Calculations on monoclinic ordered Hf0.5Ti0.5GeSi in C2 with PET-MAD-S 1.6 (machine-learned potential) (remark: without LO-TO splitting) yield a maximum zone-center phonon frequency (no LO-TO splitting) of 352 cm⁻¹. Calculations on hexagonal ordered InSe0.5S0.5 in P6_3mc with PBE+D3(BJ) (remark: without LO-TO splitting) yield a maximum zone-center phonon frequency (no LO-TO splitting) of 270 cm⁻¹. With PET-OMat-S (machine-learned potential), we obtain for orthorhombic MnFe2Ni3 in Pmmm (remark: without LO-TO splitting) a maximum zone-center phonon frequency (no LO-TO splitting) of 277 cm⁻¹. With PET-MAD-S 1.6 (machine-learned potential), we obtain for monoclinic Ga3AlN3P in Cm (remark: without LO-TO splitting) a maximum zone-center phonon frequency (no LO-TO splitting) of 628 cm⁻¹. Calculations on monoclinic ordered Sn0.5Ge0.5SSe in C2/m with PET-MAD-S 1.6+D3(BJ) (machine-learned potential) (remark: without LO-TO splitting) yield a maximum zone-center phonon frequency (no LO-TO splitting) of 342 cm⁻¹. Calculations on LiPdAgIn in F-43m with MACE-MPA-0 (machine-learned potential) (remark: without LO-TO splitting) yield a maximum zone-center phonon frequency (no LO-TO splitting) of 303 cm⁻¹. With PET-MAD-S 1.6 (machine-learned potential), we obtain for tetragonal AgCu2AuSn2 in I4mm (remark: without LO-TO splitting) a maximum zone-center phonon frequency (no LO-TO splitting) of 178 cm⁻¹. With rigid-ion Morse (force field), we obtain for monoclinic ZnSnO3 in C2/m (remark: without LO-TO splitting) a maximum zone-center phonon frequency (no LO-TO splitting) of 786 cm⁻¹. With DFT (PBEsol), we obtain for trigonal CaAlAs in P3m1 (remark: without LO-TO splitting) a maximum zone-center phonon frequency (no LO-TO splitting) of 297 cm⁻¹. Calculations on trigonal Pb3SSeTe in P3m1 with PET-OMAD-S (machine-learned potential) (remark: without LO-TO splitting) yield a maximum zone-center phonon frequency (no LO-TO splitting) of 176 cm⁻¹. Calculations on monoclinic HfSnS2Se2 in Pm with PET-OMat-S+D3(BJ) (machine-learned potential) (remark: without LO-TO splitting) yield a maximum zone-center phonon frequency (no LO-TO splitting) of 301 cm⁻¹. Calculations on orthorhombic PdAuSn8 in C222 with PET-OMAD-S (machine-learned potential) (remark: without LO-TO splitting) yield a maximum zone-center phonon frequency (no LO-TO splitting) of 157 cm⁻¹. With PET-OMat-S (machine-learned potential), we obtain for MnFeNi2 in Pmmm (remark: without LO-TO splitting) a maximum zone-center phonon frequency (no LO-TO splitting) of 274 cm⁻¹. With MACE-MPA-0 (machine-learned potential), we obtain for monoclinic WIrO4 in P2_1/c (remark: without LO-TO splitting) a maximum zone-center phonon frequency (no LO-TO splitting) of 580 cm⁻¹. Calculations on orthorhombic Ti5CN4 in Immm with SevenNet-0 (machine-learned potential) (remark: without LO-TO splitting) yield a maximum zone-center phonon frequency (no LO-TO splitting) of 594 cm⁻¹. Calculations on monoclinic ordered Sc0.8Al0.2N in C2/m with PET-OMAD-S (machine-learned potential) (remark: without LO-TO splitting) yield a maximum zone-center phonon frequency (no LO-TO splitting) of 663 cm⁻¹. With PBE+D3, we obtain for orthorhombic Ge3Si2C in Imm2 (remark: without LO-TO splitting) a maximum zone-center phonon frequency (no LO-TO splitting) of 539 cm⁻¹. With PET-OMat-S (machine-learned potential), we obtain for tetragonal ordered Zr0.5Ti0.5S in P4mm (remark: without LO-TO splitting) a maximum zone-center phonon frequency (no LO-TO splitting) of 336 cm⁻¹. Calculations on orthorhombic RhCo2 in Immm with DFT (PBEsol) (remark: without LO-TO splitting) yield a maximum zone-center phonon frequency (no LO-TO splitting) of 238 cm⁻¹. With SevenNet-0 (machine-learned potential), we obtain for Fe2CoNi in Cm (remark: without LO-TO splitting) a maximum zone-center phonon frequency (no LO-TO splitting) of 277 cm⁻¹. With SevenNet-0 (machine-learned potential), we obtain for tetragonal IrCuAl4 in I422 (remark: without LO-TO splitting) a maximum zone-center phonon frequency (no LO-TO splitting) of 304 cm⁻¹. With MACE-MPA-0 (machine-learned potential), we obtain for orthorhombic TiNbGe4 in F222 (remark: without LO-TO splitting) a maximum zone-center phonon frequency (no LO-TO splitting) of 278 cm⁻¹. Calculations on Hf2CoCuGe2 in R3m with DFT (PBEsol) (remark: without LO-TO splitting) yield a maximum zone-center phonon frequency (no LO-TO splitting) of 266 cm⁻¹. With PET-OMAD-S (machine-learned potential), we obtain for rhombohedral ordered Sn0.5Ge0.25Si0.25 in R3m (remark: without LO-TO splitting) a maximum zone-center phonon frequency (no LO-TO splitting) of 354 cm⁻¹.